compound; symmetry; case; theory; remark; ⁹¹Zr isotropic hyperfine coupling constant [MHz]
monoclinic zirconium(IV) oxide; P2_1/c, #14; F atom occupying an O lattice site complexed with a N atom occupying an O lattice site, charge +1, spin 1/2, on the O site with 3 Zr at a mean 2.09 Å and the O site with 3 Zr at a mean 2.09 Å, about C1 symmetry, nucleus: Zr with 5 O at 2.05 to 2.22 Å, 1 N at 2.13 Å and 1 F at 2.35 Å, 2.13 Å from the atom with the most spin; DD-PBE0 on HSE06 geometries; "this charge is never the stable one; the isotropic part is numerically unsure by about 3 MHz; the isotropic part lacks core polarization"; 14.2